DFT results

NiSn (P63/mmc), (11-20) surface, 13.7 Å film | DFT (PBEsol) | surface energy γ 1.44 J m⁻²
As₂Pd₈Sn (100) surface (#2), 8.9 Å thick | PET-MAD-S 1.6 (machine-learned potential) | surface energy γ 1.23 J m⁻²
Hf4Se (I-42d), (100) surface, 4.1 Å film | MACE-MPA-0 (machine-learned potential) | surface energy γ 1.53 J m⁻²
Cl₆KLiMn (11-20) surface (#149), 9.3 Å thick | r2SCAN+rVV10 (remark: doubtful: it includes the strain energy of another functional's geometry) | surface energy γ 0.38 J m⁻²
Fe₄Pd₄Rh (100) surface (#139), 7.9 Å thick | HSE06 hybrid DFT (remark: doubtful: it includes the strain energy of another functional's geometry) | surface energy γ 1.90 J m⁻²
Zr3MoRu2Si3 (Amm2), (010) surface, 17.7 Å film | DFT-LDA (remark: doubtful: it includes the strain energy of another functional's geometry) | surface energy γ 2.85 J m⁻²
Sc2RuNi (P4/mmm), (110) surface, 9.0 Å film | BEEF-vdW (remark: doubtful: it includes the strain energy of another functional's geometry) | surface energy γ 1.79 J m⁻²
GeMn₂Rh₃ (010) surface (#65), 12.8 Å thick | r2SCAN meta-GGA | surface energy γ 1.66 J m⁻²
Cd₂Hg₂S₅Zn (010) surface (#8), 4.1 Å thick | r2SCAN meta-GGA | surface energy γ 0.31 J m⁻²
F₆Hg₂TlW (001) surface (#71), 9.7 Å thick | r2SCAN+SOC | surface energy γ 0.08 J m⁻²
Nb₂Ti (001) surface (#139), 9.6 Å thick | DFT (PBEsol) | surface energy γ 2.59 J m⁻²
Ta3NbP4 (Imm2), (100) surface, 8.2 Å film | DFT-LDA (remark: doubtful: it includes the strain energy of another functional's geometry) | surface energy γ 2.92 J m⁻²
Sn₄Ti₇ (10-11) surface (#166), 9.5 Å thick | r2SCAN+D3(BJ)-ATM | surface energy γ 1.92 J m⁻²
Al₂AuCu₃ (001) surface (#141), 5.7 Å thick | EAM (force field) | surface energy γ 1.22 J m⁻²
Mg₄NiO₅ (100) surface (#12), 4.3 Å thick | DFT (PBEsol) | surface energy γ 3.08 J m⁻²
CdHgTe₃Zn (11-20) surface (#156), 6.7 Å thick | PET-OMAD-S (machine-learned potential) | surface energy γ 0.24 J m⁻²